{"compound": "Y₈SbB₁₈", "space_group": "C2/c", "system": "large pair separation", "method": "r²SCAN", "shortest Sb–Sb distance [angstrom]": 5.094}
{"compound": "Na8SbSe7", "space_group": "P-6m2", "system": "close pair", "method": "r²SCAN", "shortest Sb–Sb distance [angstrom]": 2.689}